Simulation summary

Compound; Symmetry; System; Functional; Remark; Result
the reaction SiH3N(CH3)2* → SiH2N(CH3)2* + H* on Ni/Si-terminated NiSi(111) precovered with 1.9 (EtCp) per nm²; -; 1.54 nm² cell; harmonic transition-state theory on rev-vdW-DF2; "this method missed its lab check on clean surfaces' barriers; the saddle has no imaginary mode on a rigid slab; any barrier to entering the layer is left out; the saddle is mainly another motion than the bond's breaking; may be too fast, as any rise to the separated fragments isn't counted"; log₁₀ of the reaction probability per gas-surface collision at 300 °C, without blocking by the layer -1.0
interstitial O near the a-Al₂O₃/a-SiO₂ interface; -; 2.0 Å into the amorphous Al2O3 from interface 1, bonded to 3 Al at charge +2, bonded to 4 Al at charge -2; HSE06; "one site in one model; includes a wider rearrangement of the stack; the defect moves or rebonds away from this site; not converged with the cell's size; this method missed its lab check"; "effective Hubbard correlation energy U of the defect at charge +1 1.63 eV; effective Hubbard correlation energy U of the defect at charge 0 0.48 eV"
aqueous conversion of [Zn(C5H7O2)2(H2O)2] (octahedral, singlet, ligand bound by 4 carbonyl O) to [Zn(C5H7O2)2] (tetrahedral, singlet, ligand bound by 4 carbonyl O); -; "balanced by liquid water; ligand, in any protonation state: acetylacetonate"; LC-ωPBE-D3(BJ)/SMD//B3LYP-D4 with no outer waters; not checked against measurements; standard Gibbs energy difference (products − reactants) at 25 °C -13.8 kJ/mol
amorphous In-Zn oxide (In:Zn = 5:1); -; "In atom (with a share of the trapped electrons; neighbours O at 2.11, 2.14, 2.19 and 2.27 Å; nearest metal In at 2.87 Å; 4.05 Å from the defect) at interstitial H (charge -1; as a hydroxyl; nearest metals Zn at 2.5 Å, Zn at 2.6 Å, In at 2.7 Å, In at 2.7 Å and In at 2.8 Å)"; r2SCAN ΔSCF; "not checked against measurements; a learned potential made the glass; it may ionize in a larger cell; metals trap two of the electrons, and in HSE06 such forms are almost never as stable as charge +1; without the cell's charged background, about 0.2 eV higher per unit of positive charge"; In 3d core-level shift (CLS) from the mean In binding energy in the pristine film -0.47 eV
otherwise bare Si(001)-(2×1); -; "reaction SbH2* → SbH* + H* (decomposition of an adsorbed fragment; the group's H moves to a surface Si atom that is three or more bonds from its site, and its Sb atom bonds to a surface Si atom that is bonded to its site) at the two atoms of one dimer (Si-SbH2 and Si-H), 2.36 nm² cell"; transition-state theory on HSE06-D3(BJ)//r2SCAN+rVV10; "r2SCAN+rVV10 missed its lab check on barriers; a bare dimer is flat rather than buckled in some state; a spin crossing wasn't calculated; its electronic state is in doubt; the forward barrier counts from a state in which a bond has already changed"; "common logarithm of the rate constant in s⁻¹ for going from an intermediate over the barrier at 400 °C 7.0; common logarithm of the rate constant in s⁻¹ for going from an intermediate over the barrier at 600 °C 8.3; common logarithm of the rate constant in s⁻¹ for going from an intermediate over the barrier at 800 °C 9.1; common logarithm of the rate constant in s⁻¹ for going from an intermediate over the barrier at 1000 °C 9.6"
hexagonal La2O3; P-3m1; Ge on La's site next to interstitial O, in its lowest form at each charge; HSE06; "the pair may not be bound; not checked against measurements"; "defect relaxation volume in charge state +1 at EF = E_VBM 0.7 Å^3; relaxation volume for q = +1, EF at the CBM 1.5 Å^3; rate of change of the formation energy with equibiaxial tensile strain in (001), charge +1, Fermi level at the top of the valence band 196 meV/%; strain derivative of the defect formation energy for uniaxial stress along [100] (tensile strain positive), charge state +1, EF at the VBM, minimum over defect orientations -48 meV/%; upper limit over orientations of the formation energy vs. tensile strain slope, uniaxial stress along [100], charge +1, Fermi energy at the valence band edge 75 meV/%"
CdSe; F-43m; in shear on (111) along [11-2], other stresses relaxed; RPBE; -; "true shear stress at a shear strain of 21% 1.60 GPa; true shear stress at a shear strain of 24.5% 1.75 GPa; true shear stress at a shear strain of 28% 1.89 GPa; true shear stress at a shear strain of 31.5% 2.01 GPa; true shear stress at a shear strain of 35% 2.13 GPa; true shear stress at a shear strain of 38.5% 2.25 GPa"
amorphous Ga-Zn oxide (Ga:Zn = 5:1); -; "Ga atom (bonded to 4 O; 3.80 Å from the defect) at an O vacancy (charge 0; the missing O was bonded to 3 Ga; nearest metals Ga at 1.3 Å, Ga at 1.4 Å, Ga at 3.0 Å, Ga at 3.2 Å and Ga at 3.5 Å)"; r2SCAN; "such values missed their lab check; a learned potential made the glass; includes a lasting rearrangement of the glass"; "⁷¹Ga quadrupole coupling constant (C_Q) 12.3 MHz; quadrupolar asymmetry 0.59"
In-Zn-O in the amorphous phase (In:Zn at. ratio 1:1); -; "In atom (neighbours O at 1.99, 2.03, 2.10 and 2.12 Å; nearest metal Zn at 2.88 Å; 2.44 Å from the defect) at an O vacancy (charge +2; the missing O was bonded to 2 In and 2 Zn; nearest metals In at 2.4 Å, In at 2.7 Å, Zn at 2.7 Å, Zn at 2.7 Å and Zn at 2.7 Å)"; HSE06 ΔSCF on r2SCAN geometries; "not checked against measurements; a learned potential made the glass; without the cell's charged background, about 0.2 eV higher per unit of positive charge"; In 3d core-level shift (CLS) from the mean In binding energy in the pristine film 0.62 eV
interstitial H in amorphous In-Ga-Mg-O with an In:Ga:Mg atomic ratio of 1:1:1; -; 154-atom sample no. 2, Fermi level at the conduction band minimum, against ½H2; HSE06; "a learned potential made the glass; not checked against measurements; includes a lasting rearrangement of the glass"; E_form at the most stable site (OH beside 2 trapped e⁻, q = -1) -0.15 eV
CCO adsorbed on Rh(111) precovered with 3.0 CHC per nm²; -; 1.01 nm² cell; optB88-vdW//rev-vdW-DF2; the same calculation in rev-vdW-DF2 missed its lab check on clean surfaces; "E_form (ref. CH₄(g), H₂O(g), H₂(g)) 2.93 eV; ΔE_ads relative to the clean surface (positive = weaker adsorption) 0.17 eV"
a shorted capacitor of wurtzite Zn0.67Mg0.33O (0001) between Rh-ended RhAl(001) electrodes; -; 8 cation planes thick, ordered alloy with zigzag chains of the rarer cation, CsCl-type RhAl strained to fit the film, abrupt single-domain model, at the interface that the polarization points away from; r2SCAN+rVV10; "not checked against measurements; the electrode is strained by up to 5.8%"; "number of contacts per unit area between film Mg and electrode Rh atoms 8.6 per nm²; smallest interatomic separation between film-side Mg and electrode-side Rh 2.89 Å; mean contact distance d(Mg_film–Rh_electrode) 3.14 Å"
CH₃CH₂OH* → CH₃CH₂O* + H* on acac-precovered Ru(0001) (2.5 acac/nm²); -; 1.59 nm² cell, acac: acetylacetonate; harmonic transition-state theory on RPBE//rev-vdW-DF2; "the barrier may be too high, as the path starts above the reactants' lowest state; any barrier to entering the layer is left out"; log₁₀ of the reaction probability per gas-surface collision at 300 °C, without blocking by the layer -11.8
amorphous In-Ga-Zn-O (In:Ga:Zn = 1:2:1); -; "In atom (bonded to 4 O; 3.83 Å from the defect) at an O vacancy holding one H (charge +1; as H on metal; the missing O was bonded to 1 In and 2 Ga; nearest metals Ga at 1.6 Å, Ga at 2.8 Å, In at 2.8 Å, In at 2.9 Å and Zn at 3.2 Å)"; r2SCAN; "such values missed their lab check, which had only other elements; a learned potential made the glass"; "QCC C_Q for In-115 201 MHz; quadrupolar asymmetry 0.68"
amorphous Ga-Zn oxide (Ga:Zn = 1:2); -; "Zn atom (bonded to 4 O; 3.23 Å from the defect) at an O vacancy (charge 0; the missing O was bonded to 1 Ga and 3 Zn; nearest metals Ga at 1.4 Å, Zn at 1.6 Å, Zn at 2.2 Å, Zn at 2.3 Å and Zn at 3.2 Å)"; HSE06 on r2SCAN geometries; "such values missed their lab check; a learned potential made the glass"; ⁶⁷Zn quadrupole coupling constant (C_Q) 14.7 MHz
Au at the Cu(111)/Ta₂N(0001) coincidence interface (trigonal Ta₂N, Ta-terminated); -; substituting for Cu 1.0 Å from the interface plane, one solute atom per 0.72 nm², matched at 13:9 surface cells, rotated by 13.9°, Ta2N strained by -1.2% and -1.2%; r2SCAN; "not checked against measurements; an idealized interface, with no sites tried inside the Ta2N"; segregation energy relative to a substitutional site in bulk Cu (negative = favorable segregation) -0.05 eV